Q: What does r²SCAN give for Al2 Ga1 Pt1 Sr1 [I4mm]?
A: The size of the Ga NMR quadrupolar coupling C_Q is 2.50 MHz, the highest NQR transition frequency for Ga is 1.25 MHz, the aluminum electric field gradient (V_zz) is 1.75 ×10²¹ V/m², the asymmetry parameter of the electric field gradient at Al is 0.28, the size of the Al NMR quadrupolar coupling C_Q is 6.19 MHz and the highest NQR transition frequency for Al is 1.83 MHz.

Q: What does r²SCAN give for MgAl2GeO6 [C2/c]?
A: The size of the Al NMR quadrupolar coupling C_Q is 6.60 MHz, the highest NQR transition frequency for Al is 1.85 MHz, the germanium electric field gradient (V_zz) is -8.12 ×10²¹ V/m², the asymmetry parameter of the electric field gradient at Ge is 0.06, the size of the Ge NMR quadrupolar coupling C_Q is 38.5 MHz and the highest NQR transition frequency for Ge is 6.41 MHz.

Q: What does r²SCAN give for As6 Ca4 Ir7 [Im-3m]?
A: The size of the As NMR quadrupolar coupling C_Q is 23.1 MHz and the highest NQR transition frequency for As is 11.6 MHz.

Task: estimate the r²SCAN result for Au10 La1 Pd2 [Fmmm].
Answer: size of the Pd NMR quadrupolar coupling C_Q 103 MHz and highest NQR transition frequency for Pd 27.7 MHz

Q: What does r²SCAN give for Ge4 La2 Ni3 Pd1 [P-4m2]?
A: The size of the Pd NMR quadrupolar coupling C_Q is 36.7 MHz and the highest NQR transition frequency for Pd is 11.0 MHz.

Task: estimate the r²SCAN result for Co1 In1 Zr3 [C2/m].
Answer: size of the In NMR quadrupolar coupling C_Q 259 MHz and highest NQR transition frequency for In 42.9 MHz

Task: estimate the r²SCAN+U result for Cu1 O8 S2 Sr1 [P-1].
Answer: size of the Cu NMR quadrupolar coupling C_Q 127 MHz, highest NQR transition frequency for Cu 63.5 MHz, sulfur electric field gradient (V_zz) -1.13 ×10²¹ V/m², asymmetry parameter of the electric field gradient at S 0.83, size of the S NMR quadrupolar coupling C_Q 1.90 MHz and highest NQR transition frequency for S 1.05 MHz

Q: What does r²SCAN+rVV10 give for K1 La1 S4 Si1 [P2₁/m]?
A: The size of the La NMR quadrupolar coupling C_Q is 43.3 MHz, the highest NQR transition frequency for La is 8.31 MHz, the silicon electric field gradient (V_zz) is -1.16 ×10²¹ V/m² and the asymmetry parameter of the electric field gradient at Si is 0.48.

Task: estimate the r²SCAN+rVV10 result for Cs2 Li1 Nb1 Te4 [Fddd].
Answer: size of the Li NMR quadrupolar coupling C_Q 0.055 MHz, highest NQR transition frequency for Li 0.028 MHz, niobium electric field gradient (V_zz) -1.40 ×10²¹ V/m², asymmetry parameter of the electric field gradient at Nb 0.74, size of the Nb NMR quadrupolar coupling C_Q 10.9 MHz and highest NQR transition frequency for Nb 1.73 MHz

Task: estimate the r²SCAN+rVV10 result for Br1 N1 Zr1 [Pmmn].
Answer: size of the N NMR quadrupolar coupling C_Q 0.279 MHz, highest NQR transition frequency for N 0.240 MHz, bromine electric field gradient (V_zz) -9.27 ×10²¹ V/m², asymmetry parameter of the electric field gradient at Br 0.29, size of the Br NMR quadrupolar coupling C_Q 69.2 MHz and highest NQR transition frequency for Br 35.1 MHz

Task: estimate the r²SCAN+U+rVV10 result for Br6 Ni1 Tc1 [P-31m].
Answer: size of the Tc NMR quadrupolar coupling C_Q 0.124 MHz, highest NQR transition frequency for Tc 0.021 MHz, bromine electric field gradient (V_zz) -29.2 ×10²¹ V/m², asymmetry parameter of the electric field gradient at Br 0.83, size of the Br NMR quadrupolar coupling C_Q 218 MHz and highest NQR transition frequency for Br 121 MHz

Task: estimate the r²SCAN result for Hf3ZnN [C2/m].
Answer: size of the N NMR quadrupolar coupling C_Q 0.386 MHz and highest NQR transition frequency for N 0.382 MHz

Task: estimate the r²SCAN result for MgTiAu4 [P4/mmm].
Answer: size of the Ti NMR quadrupolar coupling C_Q 13.5 MHz and highest NQR transition frequency for Ti 2.88 MHz

Task: estimate the r²SCAN+U result for NaCa2PuF8 [I4/mmm].
Answer: size of the Ca NMR quadrupolar coupling C_Q 0.302 MHz, highest NQR transition frequency for Ca 0.064 MHz, fluorine electric field gradient (V_zz) 1.57 ×10²¹ V/m² and asymmetry parameter of the electric field gradient at F 0.92

Task: estimate the r²SCAN result for MgZn2In [Amm2].
Answer: size of the In NMR quadrupolar coupling C_Q 125 MHz and highest NQR transition frequency for In 20.5 MHz

Task: estimate the r²SCAN result for Cl1 Er1 Mo1 O4 [C2/m].
Answer: size of the Cl NMR quadrupolar coupling C_Q 8.21 MHz and highest NQR transition frequency for Cl 4.24 MHz

Q: What does r²SCAN give for B3 Mo1 Zr1 [Cmcm]?
A: The size of the Mo NMR quadrupolar coupling C_Q is 3.69 MHz and the highest NQR transition frequency for Mo is 1.02 MHz.

Q: What does r²SCAN+rVV10 give for Cs2 Pa1 Sc2 Te6 [C2/m]?
A: The size of the Sc NMR quadrupolar coupling C_Q is 1.62 MHz and the highest NQR transition frequency for Sc is 0.346 MHz.

Q: What does r²SCAN give for Zr2Ni2Pd2InAl [P-4m2]?
A: The size of the Pd NMR quadrupolar coupling C_Q is 23.9 MHz, the highest NQR transition frequency for Pd is 7.17 MHz, the indium electric field gradient (V_zz) is 0.27 ×10²¹ V/m², the asymmetry parameter of the electric field gradient at In is 0.00, the size of the In NMR quadrupolar coupling C_Q is 5.03 MHz and the highest NQR transition frequency for In is 0.838 MHz.

Task: estimate the r²SCAN result for Ca1 Co1 Si2 [P2₁/m].
Answer: size of the Co NMR quadrupolar coupling C_Q 37.5 MHz and highest NQR transition frequency for Co 7.22 MHz

Task: estimate the r²SCAN result for Ru2PdGa3 [Cmmm].
Answer: size of the Pd NMR quadrupolar coupling C_Q 86.3 MHz and highest NQR transition frequency for Pd 25.3 MHz

Task: estimate the r²SCAN+rVV10 result for C₂H₁₀GaN [C2/c].
Answer: size of the Ga NMR quadrupolar coupling C_Q 76.0 MHz and highest NQR transition frequency for Ga 38.1 MHz

Task: estimate the r²SCAN+U+rVV10 result for O1-NiO2 [P-3m1].
Answer: size of the O NMR quadrupolar coupling C_Q 2.50 MHz and highest NQR transition frequency for O 0.749 MHz

Task: estimate the r²SCAN result for Ir1 Nb2 Ni2 [P4/mbm].
Answer: size of the Ni NMR quadrupolar coupling C_Q 26.6 MHz and highest NQR transition frequency for Ni 13.6 MHz